Sr2MgRh2 [P4/mbm] by r2SCAN -> real part of the dielectric function at 633 nm -0.10, absorptive part ε2 of the complex permittivity for 633 nm light 17
Pt5Zn2Si [Pbam, No. 55] by r2SCAN -> real part of the dielectric function at 633 nm -10, absorptive part ε2 of the complex permittivity for 633 nm light 23
TiIr2Pt [P4/mmm] by r2SCAN -> real part of the dielectric function at 633 nm 25, absorptive part ε2 of the complex permittivity for 633 nm light 51
GeTe [R-3m, No. 166] by r²SCAN+rVV10 -> real part of the dielectric function at 633 nm 21, absorptive part ε2 of the complex permittivity for 633 nm light 15
Ag5Ga3 [P-4m2, No. 115] by r2SCAN -> real part of the dielectric function at 633 nm -17, absorptive part ε2 of the complex permittivity for 633 nm light 18
LaPd2Zn [Pnma] by r2SCAN -> real part of the dielectric function at 633 nm 0.10, absorptive part ε2 of the complex permittivity for 633 nm light 17
Ti2NiCu [P4/mmm, No. 123] by r2SCAN -> real part of the dielectric function at 633 nm 1.5, absorptive part ε2 of the complex permittivity for 633 nm light 9.6
Mg5Rh2 [P6_3/mmc, No. 194] by r2SCAN -> real part of the dielectric function at 633 nm -7.6, absorptive part ε2 of the complex permittivity for 633 nm light 17
SrCaAgGa [Amm2] by r2SCAN -> real part of the dielectric function at 633 nm -8.9, absorptive part ε2 of the complex permittivity for 633 nm light 9.0
V2Co3B2 [Cmmm, No. 65] by r2SCAN -> real part of the dielectric function at 633 nm 3.7, absorptive part ε2 of the complex permittivity for 633 nm light 29
Ca4Cu3Ag [Pmm2, No. 25] by r2SCAN -> real part of the dielectric function at 633 nm -8.9, absorptive part ε2 of the complex permittivity for 633 nm light 12
Zr3Cu4Ga4 [Immm] by r2SCAN -> real part of the dielectric function at 633 nm 1.5, absorptive part ε2 of the complex permittivity for 633 nm light 20
Au4In3Ga4 [Immm, No. 71] by r2SCAN -> real part of the dielectric function at 633 nm -26, absorptive part ε2 of the complex permittivity for 633 nm light 24
NiIr3B3 [R-3] by r2SCAN -> real part of the dielectric function at 633 nm -0.08, absorptive part ε2 of the complex permittivity for 633 nm light 20
Nb3Rh2Au [P4/mmm, No. 123] by r2SCAN -> real part of the dielectric function at 633 nm -6.7, absorptive part ε2 of the complex permittivity for 633 nm light 30
Sc3Au2In [P4/mmm, No. 123] by r2SCAN -> real part of the dielectric function at 633 nm -0.80, absorptive part ε2 of the complex permittivity for 633 nm light 14
Ag6Ga5Al [C2/m, No. 12] by r2SCAN -> real part of the dielectric function at 633 nm -23, absorptive part ε2 of the complex permittivity for 633 nm light 20
Ca2Au2Sn [P4/mbm, No. 127] by r2SCAN -> real part of the dielectric function at 633 nm -6.1, absorptive part ε2 of the complex permittivity for 633 nm light 16
ZnAs4 [P2_1/c, No. 14] by r2SCAN -> real part of the dielectric function at 633 nm 20, absorptive part ε2 of the complex permittivity for 633 nm light 13
Zr4AuC3 [P6_3/mmc, No. 194] by r2SCAN -> real part of the dielectric function at 633 nm 0.48, absorptive part ε2 of the complex permittivity for 633 nm light 18
Y2Pt4AuGa3 [P-4m2, No. 115] by r2SCAN -> real part of the dielectric function at 633 nm -6.7, absorptive part ε2 of the complex permittivity for 633 nm light 12
La4ZnGeO [Cmcm] by r2SCAN -> real part of the dielectric function at 633 nm -3.0, absorptive part ε2 of the complex permittivity for 633 nm light 16
Ce2SbO2 [I4/mmm, No. 139] by r2SCAN -> real part of the dielectric function at 633 nm 5.0, absorptive part ε2 of the complex permittivity for 633 nm light 7.3
SrPtAl4 [Cmcm, No. 63] by r2SCAN -> real part of the dielectric function at 633 nm -6.9, absorptive part ε2 of the complex permittivity for 633 nm light 19